Simulation summary

We ran DFT-PBEsol on orthorhombic Ge1 Li2 Se3 [Imm2] (-1% (001) biaxial strain) (remark: without LO-TO splitting) and found that its highest optical phonon frequency at Γ is 370 cm-1.

When monoclinic Ag2 Ge1 S3 [Cc] (+1% (010) biaxial strain) is calculated with DFT (r2SCAN) (remark: without LO-TO splitting), the highest optical phonon frequency at Γ is 411 cm-1.

We ran MACE-MPA-0 (machine-learned potential) on Rh4AgLi [Pmmm] (remark: without LO-TO splitting) and found that its highest optical phonon frequency at Γ is 436 cm-1.

When monoclinic Ag4 Sc1 Y1 [C2/m] is calculated with hybrid DFT (HSE06) (remark: without LO-TO splitting), the highest optical phonon frequency at Γ is 221 cm-1.

We ran DFT (r2SCAN) on K2ZnCl4 [I4/mmm] (on the lattice of Rb2ZnCl4) (remark: without LO-TO splitting) and found that its highest optical phonon frequency at Γ is 218 cm-1.

When tetragonal Au2 Mg1 Sn1 Sr1 [I-4m2] is calculated with DFT-PBEsol (remark: without LO-TO splitting), the highest optical phonon frequency at Γ is 228 cm-1.

When monoclinic Ga1 Nb5 [P2/m] (uniaxial [100] strain of -1.5%) is calculated with DFT (r2SCAN) (remark: without LO-TO splitting), the highest optical phonon frequency at Γ is 244 cm-1.

We ran DFT (r2SCAN) on Ba3In2O6 [I4/mmm] (-1% biaxial strain in the (110) plane) (remark: without LO-TO splitting) and found that its highest optical phonon frequency at Γ is 581 cm-1.

We ran MACE-MPA-0 (machine-learned potential) on tetragonal As1 Cu1 In1 O4 [I-4] (lattice parameters set to AgCuAsO4 values) (remark: without LO-TO splitting) and found that its highest optical phonon frequency at Γ is 718 cm-1.

When tetragonal Pb6 Te7 Zn1 [I4/mmm] is calculated with MACE-MPA-0 (machine-learned potential) (remark: without LO-TO splitting), the highest optical phonon frequency at Γ is 154 cm-1.

When monoclinic Ba2 O8 Sn3 [C2/m] is calculated with DFT-PBEsol (remark: without LO-TO splitting), the highest optical phonon frequency at Γ is 594 cm-1.

We ran DFT-PBEsol on tetragonal Ge1 N2 Na2 [I4/mmm] (remark: without LO-TO splitting) and found that its highest optical phonon frequency at Γ is 956 cm-1.

When tetragonal Cu1 Ni2 Pb1 [I4/mmm] is calculated with DFT (r2SCAN) (remark: without LO-TO splitting), the highest optical phonon frequency at Γ is 212 cm-1.

When orthorhombic Mn1 Ni1 O2 [Cmmm] (under an applied pressure of 12 GPa) is calculated with rigid-ion Morse (force field) (remark: without LO-TO splitting), the highest optical phonon frequency at Γ is 751 cm-1.

We ran rVV10 on monoclinic Br1 S2 Sb2 Sc1 Se2 [C2/m] (uniaxial [010] strain of +1%) (remark: without LO-TO splitting) and found that its highest optical phonon frequency at Γ is 273 cm-1.

When tetragonal Mg1 S1 Se1 Sn1 [P-4m2] is calculated with PET-OMAD-S (machine-learned potential) (remark: without LO-TO splitting), the highest optical phonon frequency at Γ is 315 cm-1.

We ran DFT (r2SCAN) on zincblende beryllium sulphide (remark: without LO-TO splitting) and found that its highest optical phonon frequency at Γ is 564 cm-1.

We ran DFT (r2SCAN) on ZnFe7N2 [I4/mmm] (remark: without LO-TO splitting) and found that its highest optical phonon frequency at Γ is 711 cm-1.

When L10 NiPd [P4/mmm] is calculated with optB88-vdW (remark: without LO-TO splitting), the highest optical phonon frequency at Γ is 238 cm-1.

We ran r2SCAN+D3(BJ) on monoclinic Hf1 Pt2 S6 [C2/m] (remark: without LO-TO splitting) and found that its highest optical phonon frequency at Γ is 354 cm-1.

When tetragonal Pb2 S1 Se1 [I-42d] is calculated with DFT (r2SCAN) (remark: without LO-TO splitting), the highest optical phonon frequency at Γ is 189 cm-1.

When hexagonal C3 N1 Sc5 [P63mc] (shear strain of +4.5% between the [0001] and [1-100] directions) is calculated with SOGGA (remark: doubtful: differences from other cells or methods may come from unequal k-meshes, smearings or other settings; without LO-TO splitting), the highest optical phonon frequency at Γ is 637 cm-1.

We ran hybrid DFT (HSE06) on ZnO [P63mc] (+0.5% biaxial strain in the (11-20) plane) (remark: without LO-TO splitting) and found that its highest optical phonon frequency at Γ is 576 cm-1.

When rhombohedral Lu1 Rb1 Te2 [R-3m] (lattice parameters set to CsLuTe2 values) is calculated with DFT (r2SCAN) (remark: without LO-TO splitting), the highest optical phonon frequency at Γ is 141 cm-1.

We ran MACE-MPA-0 (machine-learned potential) on monoclinic As1 Bi2 P1 Sc4 [P2/m] (remark: without LO-TO splitting) and found that its highest optical phonon frequency at Γ is 305 cm-1.

When CsSrBr3 [Pnma] is calculated with DFT (r2SCAN) (remark: without LO-TO splitting), the highest optical phonon frequency at Γ is 178 cm-1.

We ran DFT (r2SCAN) on rhombohedral Ga1 In3 Mg2 O8 [R-3m] (-3.6% (11-20) biaxial strain) (remark: without LO-TO splitting) and found that its highest optical phonon frequency at Γ is 669 cm-1.

When tetragonal In1 K1 S2 [I-4m2] is calculated with DFT (r2SCAN) (remark: without LO-TO splitting), the highest optical phonon frequency at Γ is 300 cm-1.

We ran PET-OMat-S (machine-learned potential) on cubic Mn1 Ni3 S4 [P-43m] (-2.25% (110) biaxial strain) (remark: without LO-TO splitting) and found that its highest optical phonon frequency at Γ is 431 cm-1.

When SrIn2Se4 [I422] is calculated with optB88-vdW (remark: without LO-TO splitting), the highest optical phonon frequency at Γ is 232 cm-1.

We ran DFT (r2SCAN) on tetragonal Mg2 Ru2 Y1 [I4/mmm] (remark: without LO-TO splitting) and found that its highest optical phonon frequency at Γ is 325 cm-1.

When tetragonal As2 Bi1 Cs1 Zn4 [P4/mmm] (under an applied pressure of 2 GPa) is calculated with DFT (LDA) (remark: without LO-TO splitting), the highest optical phonon frequency at Γ is 224 cm-1.